Computed values

FeAsCl (Pmn2₁, orthorhombic), (010) slab, 22.9 Å thick film / DFT (PBEsol) (remark: doubtful) / mean distance to the nearest neighbour: 2.233 Å / distance between the film's outermost nuclei: 21.93 Å / shortest distance between two atoms: 2.156 Å